missing As atom near the interface of an Al2O3 film on In0.5Ga0.5As(110), 9.1 Å into the In0.5Ga0.5As from interface 2, the lower (110) face of In0.5Ga0.5As against Al2O3, at a site bonded to 2 Ga + 2 In by HSE06 hybrid DFT (remark: one site in one model) → net spin moment, q = +3 0.00 μ_B, shortest distance between neighbouring atoms across the vacancy, Ga-In, charge state +3 5.06 Å
F/graphene (single atom, free-standing sheet, C₆-ring vacancy with its 6 edge atoms replaced by N), where it lands by rev-vdW-DF2 on r2SCAN+rVV10 geometries → net magnetic moment 0.00 μ_B
S vacancy with added N near the interface of amorphous Al2O3 on monolayer MoS2, 1.5 Å into the monolayer MoS2 from interface 1 by HSE06+D3(BJ) (remark: one site in one model) → net spin moment, q = 0 1 μ_B, d_min of the N atom (bond to Mo, q = 0) 1.990 Å, intrinsic atomic orbital charge, N atom, q = 0 -0.61 e, maximum on-site spin moment from Hirshfeld partitioning, on N, charge state 0 0.33 μ_B
vacant O site near the junction of SiO2 with the (110) surface of Si, 4.3 Å into the amorphous SiO2 from interface 1, at a site bonded to 2 Si by HSE06 hybrid DFT (remark: one site in one model) → net spin moment, q = 0 0.00 μ_B, d(Si–Si), shortest across the vacancy in the 0 charge state 2.42 Å
defect complex of an oxygen vacancy and an added nitrogen atom near the a-HfO2/a-SiO2 heterointerface, 1.2 Å into the amorphous HfO2 from interface 1 by HSE06 hybrid DFT (remark: one site in one model) → net spin moment, q = -1 0.00 μ_B, d_min of the N atom (bond to Hf, q = -1) 2.008 Å, intrinsic atomic orbital charge, N atom, q = -1 -0.90 e
an adatom of Pt on free-standing monolayer GaS by HSE06 hybrid DFT (remark: such sites, shapes and spins missed their lab check) → net magnetic moment from spin at q = +1 1 μ_B, nearest-neighbor Pt–S distance in charge state +1 2.15 Å, vertical height of Pt above the outermost atomic layer of the monolayer, charge state +1 0.28 Å, Bader partial charge on the Pt atom, cell charge +1 -0.17 e, net magnetic moment from spin at q = 0 0.0 μ_B, nearest-neighbor Pt–S distance in charge state 0 2.27 Å
interstitial oxygen near the interface of SiO2 with Si0.75Ge0.25(110) pseudomorphically strained to Si, 0.3 Å into the Si0.75Ge0.25 from interface 1, bonded to 2 Si at charge 0, bonded to 2 Si at charge -2 by HSE06 hybrid DFT (remark: one site in one model; its rebonding leaves an atom further out short of a bond) → net spin moment, q = -1 1 μ_B, d_min of the O atom (bond to Si, q = -1) 1.698 Å, intrinsic atomic orbital charge, O atom, q = -1 -0.95 e, maximum on-site spin moment from Hirshfeld partitioning, on Si, charge state -1 0.18 μ_B
oxygen interstitial (O_i) in the vicinity of the SiO2–4H-SiC(11-20) interface, 7.4 Å into the 4H-SiC from interface 2, bonded to 1 C + 1 Si at charge 0, bonded to 4 Si at charge -2 by HSE06 hybrid DFT (remark: one site in one model) → net spin moment, q = 0 0.00 μ_B, d_min of the O atom (bond to C, q = 0) 1.395 Å, intrinsic atomic orbital charge, O atom, q = 0 -0.65 e
Ga3-coordinated S that takes the place of an N dangling-bond atom near the interface of Si3N4 deposited on polar-face GaN, 1.0 Å into the GaN from interface 2, the N face, (000-1), of GaN against Si3N4 by HSE06 hybrid DFT (remark: one site in one model) → net spin moment, q = +1 1 μ_B, d_min of the S atom (bond to Ga, q = +1) 2.226 Å, intrinsic atomic orbital charge, S atom, q = +1 -0.15 e, maximum on-site spin moment from Hirshfeld partitioning, on N, charge state +1 0.66 μ_B
an O vacancy near the interface of SiO2 on the polar faces of Al0.25Ga0.75N, 1.0 Å into the amorphous SiO2 from interface 1, the metal face, (0001), of Al0.25Ga0.75N against SiO2, at a site bonded to 1 Al + 1 Si by HSE06 hybrid DFT (remark: one site in one model) → net spin moment, q = 0 0.00 μ_B, shortest distance between neighbouring atoms across the vacancy, Si-Al, charge state 0 2.61 Å
Ru_W–H_ad complex in free-standing monolayer 2H-WSe2 by HSE06 hybrid DFT (remark: the same atoms are lower as another defect; such sites, shapes and spins missed their lab check) → net magnetic moment from spin at q = 0 1 μ_B, nearest-neighbor Ru–Se distance in charge state 0 2.40 Å, Bader partial charge on the Ru atom, cell charge 0 0.23 e, nearest-neighbor H–Se distance in charge state 0 1.50 Å, vertical height of H above the outermost atomic layer of the monolayer, charge state 0 1.15 Å, Bader partial charge on the H atom, cell charge 0 -0.12 e
an N vacancy with added 2 H near the interface of Al2O3 on GaN(0001), 4.1 Å into the GaN from interface 1, the Ga face, (0001), of GaN against Al2O3 by HSE06 hybrid DFT (remark: one site in one model) → net spin moment, q = +3 0.00 μ_B